Computed values

Compound	Symmetry	Case	Method	Result
HfSc₂Mn₃Ge₃	Amm2	-	DFT-HSE06	calculated band gap 0.00 eV
Be₂TeO	P4̄m2	-	DFT-r2SCAN	density 4.929 g/cm³; mean distance to the nearest neighbour 1.978 Å; mean distance from Te to its 4 nearest neighbours 2.359 Å; mean distance from O to its 4 nearest neighbours 1.851 Å
ZnGeS2	P3m1	on the lattice of ZnGeSe2	revM06	calculated band gap 3.41 eV
YIn2GaN4	Pm	-	DFT (LDA)	calculated smallest direct gap 0.766 eV